DFT results

When amorphous TeO2 with one added Cu atom (charge q = +1, E_F − E_VBM = E_g/2, mean of the per-cell minimum-energy sites) is calculated with DD-PBE0 on r2SCAN geometries (remark: not checked against measurements; a learned potential made the glass), the formation energy with μ_Cu set to the energy of an isolated Cu atom is -2.87 eV.

We ran rev-vdW-DF2 on r2SCAN+rVV10 geometries on one NH3 molecule in organosilicate glass (SiCOH) with CH3/Si = 1/3 (Si30C10O55H30 model) (lowest-energy interstitial site of one cell, centre 2.68 Å from the nearest pristine host atom, shortest nonbonded contact H···H 2.51 Å) (remark: not checked against measurements; the glass is a bond-switching model) and found that its dissolution energy (referenced to the free gas, negative if favorable) is -0.42 eV.

When an extra Al atom in amorphous silicon oxycarbide with 9% C and no H (charge 0, mean over cells' lowest sites) is calculated with r2SCAN+rVV10 on r2SCAN geometries (remark: not checked against measurements; the glass is a bond-switching model), the solution energy relative to bulk Al is 0.63 eV and the formation energy with μ_Al set to the energy of an isolated Al atom is -3.11 eV.

We ran PBEsol on r2SCAN geometries on amorphous SiO2 with one added La atom (charge q = +1, E_F − E_VBM = E_g/2, mean of the per-cell minimum-energy sites) (remark: not checked against measurements; a learned potential made the glass) and found that its solution energy relative to bulk La is -1.30 eV and its formation energy with μ_La set to the energy of an isolated La atom is -6.05 eV.

We ran RPBE on r2SCAN geometries on amorphous Ta4N5 with one added Ge atom (inserted into the largest voids, then relaxed, average over sites) (remark: not checked against measurements; a learned potential made the glass; the glass settled further at some sites) and found that its solution energy relative to bulk Ge is 1.20 eV.

We ran DD-PBE0 on r2SCAN geometries on amorphous AlN with one added Ru atom (charge q = +1, E_F − E_VBM = E_g/2, mean of the per-cell minimum-energy sites) (remark: not checked against measurements; a learned potential made the glass) and found that its formation energy with μ_Ru set to the energy of an isolated Ru atom is -2.81 eV.

We ran r2SCAN+rVV10 on one NH3 molecule in a-SiBCN (8 at.% H, Si28B24N54C8H10 supercell) (most stable site in a single supercell, center 1.83 Å from the nearest unperturbed host atom, shortest guest–host distance d(N–Si) = 1.88 Å) (remark: not checked against measurements; the glass is a bond-switching model; bonds of the glass change; for the intact gas, which may also react with the glass; counted from a lower form of the glass) and found that its dissolution energy (referenced to the free gas, negative if favorable) is -2.51 eV and its vibrational zero-point contribution to the solution energy E_sol is 0.15 eV.

When Li at an interstitial site in Ni1 Si1 [Pnma] is calculated with RPBE on r2SCAN geometries (remark: not checked against measurements), the solution energy of Li relative to bulk Li is 1.50 eV.

We ran rev-vdW-DF2 on r2SCAN+rVV10 geometries on one NO molecule in hydrogenated a-SiCN containing 39 atom % H (Si36N22C28H54 supercell) (most stable site in a single supercell, center 2.76 Å from the nearest unperturbed host atom, shortest guest–host distance d(N–H) = 2.49 Å) (remark: not checked against measurements; the glass is a bond-switching model; the search can miss sites where the gas takes an electron or reacts) and found that its dissolution energy (referenced to the free gas, negative if favorable) is -0.43 eV.

We ran r2SCAN+rVV10 on rescaled r2SCAN geometries on Cl bound to the Al vacancy in Al1 Rh1 [Pm-3m] (Cl coordinated by 8 Rh and 6 Al, vacancy formation energy included, Cl from HCl releasing H2, removed Al referenced to elemental Al) (remark: not checked against measurements) and found that its heat of solution without zero-point correction is 5.74 eV and its ZPE-corrected solution energy (ZPE from r2SCAN) is 5.72 eV.

When an added Rh atom in a-SiCN:H (H content 39 at.%) (defect charge 0, energetically preferred site of each cell, arithmetic mean over cells) is calculated with r2SCAN+rVV10 on r2SCAN geometries (remark: not checked against measurements; the glass is a bond-switching model), the solution energy relative to bulk Rh is 1.76 eV and the formation energy with μ_Rh set to the energy of an isolated Rh atom is -4.03 eV.

When amorphous ZrO2 with one added Zn atom (charge q = +2, E_F − E_VBM = E_g/2, mean of the per-cell minimum-energy sites) is calculated with r²SCAN (remark: not checked against measurements; a learned potential made the glass), the solution energy relative to bulk Zn is -1.17 eV and the formation energy with μ_Zn set to the energy of an isolated Zn atom is -2.64 eV.

We ran HSE06 on r2SCAN geometries on an additional Cu atom in F-doped silica glass (SiOF) with 7% F (defect charge 0, energetically preferred site of each cell, arithmetic mean over cells) (remark: not checked against measurements; the glass is a bond-switching model) and found that its formation energy with μ_Cu set to the energy of an isolated Cu atom is 0.21 eV.

We ran RPBE on rescaled r2SCAN geometries on B bound to the Sc vacancy in Al3 Sc1 [Pm-3m] (B coordinated by 4 Al and 1 Sc, vacancy formation energy included, B from B2H6 releasing H2, removed Sc referenced to elemental Sc) (remark: not checked against measurements; a site further from the vacancy may bind it more) and found that its heat of solution without zero-point correction is 3.79 eV and its ZPE-corrected solution energy (ZPE from r2SCAN) is 3.45 eV.

When H bound to the Al vacancy in Al1 Ni1 [Pm-3m] (H surrounded by 2 Ni and 2 Al, one Ni transferred from the Ni to the Al sublattice, including the cost of creating the vacancy, relative to H in gas-phase H2 and pure elemental Al) is calculated with PBEsol on rescaled r2SCAN geometries (remark: not checked against measurements), the heat of solution without zero-point correction is 2.10 eV and the ZPE-corrected solution energy (ZPE from r2SCAN) is 2.17 eV.

When interstitial N in W [Im-3m] (most stable site, N next to 6 W, N taken from NH3 with release of H2) is calculated with RPBE on rescaled r2SCAN geometries (remark: the same calculation in r2SCAN missed its lab check on heats of solution), the heat of solution without zero-point correction is 2.61 eV and the ZPE-corrected solution energy (ZPE from r2SCAN) is 2.21 eV.